Calculated properties

optB86b-vdW gives a vertical stack of monolayer InSe (top) and polar monolayer α-In2Se3 (bottom) ((1×1) on (1×1), polar sheet strained to be commensurate, its out-of-plane polarisation away from the InSe stacked on its six-fold coordinated side) (remark: not checked against measurements) a valence band offset (InSe's edge minus the polar layer's) of 0.350 eV and a valence band edge of InSe relative to the vacuum below the polar layer of -4.901 eV.
HSE06 gives interstitial Ru in wurtzite ZnO in P63mc (remark: a lower state may be missing; this method missed its lab check on levels) a zero phonon line (electron capture at charge +3) of 1.55 eV, a relaxation energy (electron capture at charge +3) of 0.84 eV, a mean phonon energy (electron capture at charge +3) of 64 meV, a lower bound on the Huang Rhys factor (electron capture at charge +3) of 13.1, a classical barrier to nonradiative capture (electron capture at charge +3) of 0.15 eV and an emission peak if radiative (electron capture at charge +3) of 0.71 eV.
collision-limit rate theory on PBE0-D3(BJ)//ωB97X-D3(BJ) gives the vapor-phase exchange reaction of AlCl3 with SiH3N(CH3)2 yielding Al(N(CH3)2)Cl2 and SiH3Cl (remark: not checked against measurements; no saddle was found, and the real rate may be far lower; the pair may be trapped as a complex) a log10 of an upper bound on the rate constant in cm³ molecule⁻¹ s⁻¹ (100 °C, high-pressure limit) of -11.5, a log10 of an upper bound on the rate constant in cm³ molecule⁻¹ s⁻¹ (200 °C, high-pressure limit) of -11.1, a log10 of an upper bound on the rate constant in cm³ molecule⁻¹ s⁻¹ (300 °C, high-pressure limit) of -10.9 and a log10 of an upper bound on the rate constant in cm³ molecule⁻¹ s⁻¹ (400 °C, high-pressure limit) of -10.8.
scalar-relativistic r2SCAN predicts that an isolated Ga⁰–Zr⁰ atom pair (in the lowest electronic state located) has a highest occupied orbital energy (0.3 Å apart) of -4.06 eV, a highest occupied orbital energy (0.35 Å apart) of -2.48 eV, a highest occupied orbital energy (0.4 Å apart) of -2.30 eV, a highest occupied orbital energy (0.45 Å apart) of -3.24 eV, a highest occupied orbital energy (0.5 Å apart) of -3.73 eV and a highest occupied orbital energy (0.6 Å apart) of -3.48 eV.
HSE06 gives a Si dangling bond back-bonded to three Si atoms near the nitrided SiO2/Si(001) interface (1.4 Å deep in Si, measured from interface 1) (remark: one site in one model; this method failed its lab check) a vertical level above valence band of Si (charge 0 to -1) of 1.16 eV, a relaxation energy after the vertical transition (charge 0 to -1) of 0.34 eV, a vertical level above valence band of Si (charge -1 to 0) of 0.38 eV, a relaxation energy after the vertical transition (charge -1 to 0) of 0.44 eV and a mass-weighted displacement ΔQ between the charge states (0/-1) of 2.7 amu^½ Å.
RPBE//rev-vdW-DF2 predicts that the reaction RhCl(PF3)2* + Si* → Rh(PF3)2* + SiCl* on Si-terminated MnP-type RhSi(011) (axes b < a < c) (remark: this method puts whole depositions too far uphill) has a reaction energy (each species adsorbed separately) of -0.13 eV.
GGA-PBEsol gives the (11-24)[1-100] symmetric tilt grain boundary in AlB2-type TiB2 (remark: not checked against measurements; a lower structure may exist) a grain boundary energy of 3.659 J/m².
a collision-limit estimate on ωB97M-V//PBE0-D3(BJ) gives the gas-phase reaction Y(OiPr)3 → Y(OiPr)2 + OiPr (remark: not checked against measurements) a log10 of an upper bound on the high-pressure rate constant in s⁻¹ (200 °C) of -33.1, a log10 of an upper bound on the high-pressure rate constant in s⁻¹ (300 °C) of -24.1 and a log10 of an upper bound on the high-pressure rate constant in s⁻¹ (400 °C) of -17.7.
r²SCAN predicts that an In atom (bonded to 6 O; 2.60 Å from the defect) at an O vacancy holding one H (charge +1; as H on metal; the missing O was bonded to 4 In; nearest metals In at 2.0 Å, In at 2.3 Å, In at 2.6 Å, In at 2.6 Å and In at 3.5 Å) in amorphous indium gallium zinc oxide with an atomic ratio of In:Ga:Zn = 4:1:1 (remark: not checked against measurements; a learned potential made the glass; without the cell's charged background, about 0.2 eV higher per unit of positive charge; with the core hole its sign may differ) has an initial-state In 1s binding-energy shift (relative to its element's mean in the defect-free film) of 0.57 eV and an initial-state In 1s binding-energy shift (relative to the same atom without the defect) of 0.43 eV.
ωB97X-D3(BJ) predicts that the pre-reactive complex of the abstraction TiBr4 + SiH3 → TiBr3 + SiH3Br in the gas phase (multiplicity = 2) has an entropy at 298 K and 1 bar relative to the separated reactants of -97.0 J/(mol K), a total Hirshfeld charge on the first reactant's atoms of 0.04 e and a net spin population on the first reactant's atoms of 0.03.
r²SCAN gives Ag-for-Ni substitution at the (110) twin boundary of MnP-structure NiSi (1.47 solutes per nm² of boundary) a shortest Ag-Si distance of 2.44 Å, a shortest Ag-Ni distance of 2.66 Å, a Bader charge of the Ag solute of -0.34 e and an expansion normal to the boundary, relative to the clean one of 0.10 Å.
r2SCAN+rVV10 on rescaled rev-vdW-DF2 geometries predicts that substitutional Zn at the Al site 2.2 Å below the Al/Rh-terminated RhAl(110) surface (remark: the same calculation in rev-vdW-DF2 missed its lab check on pure metals) has a substitution energy (Zn taken from solid Zn, Al returned to solid Al) of 1.30 eV and a segregation energy (from the like site 4.3 Å deep, negative if this site is favored) of 0.17 eV.
rev-vdW-DF2 predicts that substitutional Ag at the Co site 0.1 Å below the Co/Si-terminated CoSi(100) surface (remark: this method missed its lab check on pure metals) has a segregation energy (from the like site 4.3 Å deep, negative if this site is favored) of -2.18 eV.
ωB97M-V//ωB97X-D3(BJ) predicts that gaseous ReCl5 (name: rhenium pentachloride) has a ground-state spin multiplicity of 3.
r2SCAN+rVV10 gives Re on Ti's site in free-standing monolayer TiS3 (remark: depends on the cell's size; not checked against measurements) a formation energy when neutral (from hcp Re and hcp Ti) of 3.99 eV.
TASK predicts that W on Ga's site near the interface of amorphous SiO2 on amorphous InGaZnO4 (2.7 Å into the amorphous InGaZnO4 from interface 1) (remark: one site in one model; shallow levels aren't counted; includes a wider rearrangement of the stack) has a stable charge across the gap of amorphous InGaZnO4 of 3 e.
transition-state theory on rev-vdW-DF2//r2SCAN+rVV10 predicts that the reaction HfCp2Me2 → Hf(C5H5)2Me* + Me* (HfCp2Me2 = bis(cyclopentadienyl)dimethylhafnium) at a full inhibitor layer of 3-hexyne (bound by hexyne → C6H9* + ½ H2; 3.4 per nm²), less one molecule per cell, on clean tungsten (110) surface (1.48 nm² periodic slab, gas held at 10 Pa) (remark: not checked against measurements; from a constrained structure, not a true saddle; with estimated vibrations) has a Arrhenius activation energy of the reaction from the adsorbed state (250 °C) of 2.54 eV, a log10 of the rate constant of the reaction from the adsorbed state in s⁻¹ (250 °C) of -14.5 and a log10 of the forward rate per site in s⁻¹, ignoring the reverse reaction (250 °C) of -22.8.
ωB97M-V//ωB97X-D3(BJ) predicts that the gas-phase dissociation PCl2(OEt)⁻ → PCl2 + OEt⁻ (remark: not checked against measurements) has a dissociation energy at 0 K of 2.98 eV.
HISS predicts that a Si dangling bond (backed by two Ge and one O) with added NH2 near the interface of HfO2/SiO2 on Si0.75Ge0.25(001) strained to Si (0.4 Å into Si0.75Ge0.25 from interface 4, the lower-side (001) Si0.75Ge0.25–SiO2 interface) (remark: one site in one model; the site was built around H, so may be tight; a lower structure may be missing; not checked against measurements) has a binding energy (positive if bound) relative to a free NH2 radical (charge 0 before and after) of 4.38 eV, a binding energy (positive if bound) relative to a free NH2 radical (Fermi level at the VBM of Si0.75Ge0.25) of 4.31 eV, a binding energy (positive if bound) relative to a free NH2 radical (Fermi level at mid-gap of Si0.75Ge0.25) of 4.38 eV and a binding energy (positive if bound) relative to a free NH2 radical (Fermi level at the CBM of Si0.75Ge0.25) of 4.25 eV.
r2SCAN+rVV10 predicts that the reaction PH2* → PH* + H* (decomposition of an adsorbed fragment; the group's H moves to a surface Ge atom that is two bonds from its site, and its P atom bonds to a surface Ge atom that is two bonds from its site) at the two atoms of one dimer (Ge-PH2 and Ge-H) on otherwise adsorbate-free Si(001)-(2×1) capped by one monolayer of Ge (2.36 nm² surface cell) (remark: not checked against measurements) has a reaction energy (to the product, at the best site found) of -0.05 eV.
r2SCAN+rVV10 predicts that Mg/Hf co-doped zinc-blende AlN (4.17% Mg and 4.17% Hf, as fractions of cation sites) (σ = 0, single SQS configuration, Al44Mg2Hf2N48) has a volume per cation site of 21.33 Å³.
r2SCAN+rVV10 gives a surface Mo atom (bonded to 10 Mo, and to Cl of the adsorbate; level with the adsorbate-free surface's top heavy atom; one of 8 alike) beside reacted MoOCl4 (split into ClMoO (on Mo) and 3 × Cl (on Mo)) on bare Mo(110) (coverage 0.89 per nm²) (remark: other products may be lower) a shortest bond length Mo-Mo of 2.63 Å, a longest bond length Mo-Mo of 3.20 Å and a bond length Mo-Cl (to the adsorbate) of 2.51 Å.
r2SCAN+rVV10 gives Pmn21-HfO2 (polar orthorhombic) as a freestanding (010) slab 4 cation layers thick (indices in the a, b, c = 3.4, 5.1, 3.8 Å setting, adsorbate-free) (remark: not checked against measurements) a mean bond length of O bound to 2 cations (at the surface) of 1.98 Å, a mean Bader charge of O bound to 2 cations (at the surface) of -1.25 e, a mean bond length of O bound to 4 cations (at the surface) of 2.21 Å and a mean Bader charge of O bound to 4 cations (at the surface) of -1.35 e.
harmonic transition-state theory on optB88-vdW//rev-vdW-DF2 predicts that the reaction Ti(CH3)Cl* → TiCl* + CH3* on Si-terminated C49-TiSi2(021) (axes a < c < b) (remark: the same calculation in rev-vdW-DF2 missed its lab check on barriers; the barrier may be too low, as DFT didn't follow the whole path) has a log10 of the forward rate constant in s⁻¹ (200 °C) of 11.7, a log10 of the forward rate constant in s⁻¹ (300 °C) of 11.8, a log10 of the forward rate constant in s⁻¹ (400 °C) of 11.9 and a log10 of the backward rate constant in s⁻¹ (300 °C, per site at unit coverages) of 5.4.
r²SCAN predicts that an In atom (bonded to 6 O; to 7 O without the defect; 2.49 Å from the defect) at interstitial H (charge +1; as a hydroxyl; nearest metals Ga at 2.4 Å, In at 2.5 Å, Ga at 2.5 Å, In at 2.5 Å and In at 2.6 Å) in non-crystalline In-Ga oxide of metal composition In:Ga = 3:1 (remark: not checked against measurements; a learned potential made the glass; the structure isn't a minimum in HSE06; without the cell's charged background, about 0.2 eV higher per unit of positive charge; with the core hole its sign may differ) has an initial-state In 1s binding-energy shift (relative to its element's mean in the defect-free film) of 0.05 eV and an initial-state In 1s binding-energy shift (relative to the same atom without the defect) of 0.29 eV.
HSE06 (partly with r2SCAN force constants) + T-matrix and Boltzmann transport gives a Fe_Si center in Si (silicon) (1 × 10²⁰ cm⁻³ defects in the -1 charge state, 1 unpaired electron each, at 300 K in the relaxation time approximation, excluding scattering by free carriers) (remark: the same calculation in r2SCAN missed its lab check on dopants that give free carriers; leaves out scattering by the defect's spin or reorientation; rough, as its electronic state depends on the k-points) a phonon frequency (below which 50% of the heat is carried) of 4.1 THz and a phonon mean free path (below which 50% of the heat is carried) of 71 nm.
transition-state theory on rev-vdW-DF2//r2SCAN+rVV10 gives tetrakis(tert-butoxo)hafnium adsorbed on a full inhibitor layer of (dimethylamino)trimethylsilane (bound by SiMe3(NMe2) + H* → SiC3H9* + C2H7N; 2.8 per nm²), less one molecule per cell, on amorphous SiO2 with 4.1 OH/nm² (1.45 nm² supercell) (remark: not checked against measurements; one patch of a glass that a learned potential made; the slab has a lower form; with estimated vibrations) a log10 of the rate constant of molecular desorption in s⁻¹ (150 °C) of 12.4.
a collision-limit estimate on ωB97M(2)//PBE0-D3(BJ) gives the gas-phase reaction SnF4(C2H4) → SnF4 + C2H4 (remark: not checked against measurements; a ligand is only loosely held) a log10 of an upper bound on the high-pressure rate constant in s⁻¹ (200 °C) of 12.9.
r²SCAN gives magnesium at the coincidence-lattice interface of copper (111) with the oxygen-terminated (0001) face of α-quartz SiO2 (areal solute density 1/0.66 nm⁻², commensurate 4:1 surface cells, θ = 0°, ε(SiO2) = 2.8%, 2.8%) (remark: not checked against measurements; an idealized interface, with no sites tried inside the SiO2) a segregation energy from a substitutional site in bulk Cu (negative if bound) (most stable site) of -3.10 eV.
ωB97M-V//ωB97X-D3(BJ) predicts that the gas-phase dissociative ionization e⁻ + GeMe2(tBu) → GeMe(tBu)⁺ + CH3 + 2 e⁻ (remark: not checked against measurements) has a thermochemical threshold energy at 0 K of 9.49 eV.
ωB97M-V//ωB97X-D3(BJ) gives the gas-phase dissociation SnMe2(SiH3)⁻ → SnMe2⁻ + SiH3 (remark: not checked against measurements) a dissociation energy at 0 K of 2.84 eV.
r²SCAN gives a Ga atom (bonded to 4 O at 1.84 to 1.87 Å) in amorphous InGaZnO4 cooled from the melt at 270 K/ps (defect-free, melt-quenched sample 7) (remark: such values missed their lab check; a learned potential made the glass) a quadrupole coupling C_Q of ⁷¹Ga of 20.1 MHz and a field-gradient asymmetry η of 0.31.